At the r²SCAN+U level, SrWF5 (strontium tungsten fluoride) in #15 shows an average Sr vibrational frequency ω_av of 148 1/cm, an average W vibrational frequency ω_av of 160 1/cm and an average F vibrational frequency ω_av of 265 1/cm.
According to r2SCAN, Nd3TaO7 in C2221 has an average Nd vibrational frequency ω_av of 140 1/cm, an average Ta vibrational frequency ω_av of 174 1/cm and an average O vibrational frequency ω_av of 407 1/cm.
At the r2SCAN level, Be3(PO4)2·2H2O in #15 shows an average Be vibrational frequency ω_av of 672 1/cm, an average H vibrational frequency ω_av of 1682 1/cm, an average P vibrational frequency ω_av of 659 1/cm and an average O vibrational frequency ω_av of 530 1/cm.
At the r2SCAN level, SrAg2TiS4 in I222 shows an average Ag vibrational frequency ω_av of 74 1/cm, an average Sr vibrational frequency ω_av of 82 1/cm, an average Ti vibrational frequency ω_av of 265 1/cm and an average S vibrational frequency ω_av of 216 1/cm.
At the r²SCAN+rVV10 level, K2ThSeS2 in #12 shows an average K vibrational frequency ω_av of 122 1/cm, an average Th vibrational frequency ω_av of 100 1/cm, an average Se vibrational frequency ω_av of 129 1/cm and an average S vibrational frequency ω_av of 203 1/cm.
At the r²SCAN+rVV10 level, MnPS4 in #12 shows an average Mn vibrational frequency ω_av of 257 1/cm, an average P vibrational frequency ω_av of 289 1/cm and an average S vibrational frequency ω_av of 268 1/cm.
According to r²SCAN+rVV10, BiSbS3 in #62 has an average Bi vibrational frequency ω_av of 75 1/cm, an average Sb vibrational frequency ω_av of 101 1/cm and an average S vibrational frequency ω_av of 212 1/cm.
According to r²SCAN+rVV10, AgIn5Se4S4 in P-42m has an average Ag vibrational frequency ω_av of 75 1/cm, an average In vibrational frequency ω_av of 123 1/cm, an average Se vibrational frequency ω_av of 146 1/cm and an average S vibrational frequency ω_av of 241 1/cm.